Calculated properties

ZrSiO4 (I41/amd, no. 141) (biaxially strained by +4.5% in the (110) plane) was studied in r²SCAN, where its energy relative to the unstrained cell equals 42.60 meV/atom and its mean in-plane stress, positive in tension equals 13.43 GPa.

K3HCl2 (P-3m1, no. 164) (uniaxial ε_[11-20] = +1.5%, ε_⊥ = 0) was studied in r²SCAN, where its energy relative to the unstrained cell equals 0.537 meV/atom and its uniaxial stress, positive in tension equals 0.396 GPa.

Zn4CdS5 (R3m, no. 160) (strained +1.8% in shear between [0001] and [11-20]) was studied in Stillinger-Weber (force field), where its energy relative to the unstrained cell equals 0.524 meV/atom and its shear stress equals 0.447 GPa.

Within MACE-MPA-0 (machine-learned potential), AlGaSc2N4 (I-4, no. 82) (biaxially strained by +1.6% in the (001) plane) is found to have an energy relative to the unstrained cell of 2.273 meV/atom and a mean in-plane stress, positive in tension of 1.657 GPa.

Ni2PdHfGe2 (P4mm, no. 99) (biaxially strained by +3% in the (001) plane) was studied in PET-OMat-S (machine-learned potential), where its energy relative to the unstrained cell equals 11.26 meV/atom and its mean in-plane stress, positive in tension equals 3.972 GPa.

CsK3H4 (I4/mmm) (+1.6% biaxial strain in the (001) plane) was studied in LDA, where its energy relative to the unstrained cell equals 1.257 meV/atom and its mean in-plane stress, positive in tension equals 0.573 GPa.

Ta2BiInO8 (P-1, no. 2) (+1.6% (001) biaxial strain, out-of-plane dimension fixed) was studied in PBEsol, where its energy relative to the unstrained cell equals 6.390 meV/atom and its mean in-plane stress, positive in tension equals 4.803 GPa.

beta-SiC (biaxially strained by +0.5% in the (110) plane) was studied in r²SCAN, where its energy relative to the unstrained cell equals 0.939 meV/atom and its mean in-plane stress, positive in tension equals 2.893 GPa.

Within PBEsol, GaAl4N2P3 (I-4m2) (-0.8% biaxial strain in the (001) plane) is found to have an energy relative to the unstrained cell of 0.989 meV/atom and a mean in-plane stress, positive in tension of -1.268 GPa.

Within PET-MAD-S 1.6+D3(BJ) (machine-learned potential), weberite-type TaLa3O7 (-1% uniaxial deformation along [010]) is found to have an energy relative to the unstrained cell of 0.597 meV/atom and a uniaxial stress, positive in tension of -1.294 GPa.

Mg5SeTe4 (I-4m2, no. 119) (biaxially strained by -1% in the (001) plane) was studied in PET-OMAD-S (machine-learned potential), where its energy relative to the unstrained cell equals 0.668 meV/atom and its mean in-plane stress, positive in tension equals -0.344 GPa.

CuAl (P6/mmm, no. 191) (uniaxial ε_[1-100] = +2.4%, ε_⊥ = 0) was studied in HSE06 (remark: doubtful), where its energy relative to the unstrained cell equals 3.895 meV/atom.